Computed values

Formula; System; Method; Remark; Result
fluorinated wurtzite ZnO(0001), with 5.6 bridging F per nm²; "surface Zn atom (bonded to 3 O, and to Cl of the adsorbate; 1.1 Å below the adsorbate-free surface's top heavy atom; one of 3 alike) beside reacted SiMe3Cl (split into C3H9FSi (with F from the slab, with no bond to the surface) and Cl (on Zn)), areal coverage of 0.92 per square nanometer"; PBEsol ΔSCF on r²SCAN+rVV10 geometries; "its lab check passed, but had no case like this; the slab has an unscreened polarization field; the slab's own field lowers the top's lines by roughly 0.2 eV against the substrate's; its calibration, in a metal, may not carry over; other products may be lower"; core-level Zn 2p3/2 binding energy (from the vacuum level of the adsorbate-free surface, calibrated to one measured line) 1027.16 eV
bare zinc-blende ZnS(110); "surface Zn atom (bonded to 3 S, and to O of the adsorbate; 2.0 Å below the adsorbate-free surface's top heavy atom) beside reacted O3 (split into 3 × O (on S and Zn)), areal coverage of 0.82 per square nanometer"; r²SCAN ΔSCF on r²SCAN+rVV10 geometries; "its lab check passed, but had no case like this; its calibration, in a metal, may not carry over; other products may be lower"; core-level Zn 2p3/2 binding energy (from the vacuum level of the adsorbate-free surface, calibrated to one measured line) 1027.41 eV
clean Rh(111); Zn atom (bonded to 3 Rh of the surface) of the adsorbed product of the step ZnEt* → Zn* + Et* (earlier: ZnEt2 dissociates at its bond to Et), areal coverage of 1.01 per square nanometer; PBEsol ΔSCF on r²SCAN+rVV10 geometries; "its lab check passed, but had no case like this; its calibration, in a metal, may not carry over; the product may have lower forms"; core-level Zn 2p3/2 binding energy (from the Fermi level, calibrated to one measured line) 1021.05 eV
amorphous InGaZnO4 with 6.9 OH per nm²; "surface Zn atom (bonded to 4 O; 2.5 Å below the adsorbate-free surface's top heavy atom) beside the adsorbed product of the step O-HfCl3* + H2O → O-HfCl2(OH)* + HCl (earlier: HfCl4 binds at O-H and loses Cl as HCl), coverage 0.86 per nm²"; PBEsol ΔSCF on r²SCAN+rVV10 geometries; "its lab check passed, but had no case like this; one small patch, and a learned potential made the glass; the surface is metastable, as it has a lower form; its calibration, in a metal, may not carry over; the product may have lower forms"; core-level Zn 2p3/2 binding energy (from the vacuum level of the adsorbate-free surface, calibrated to one measured line) 1025.89 eV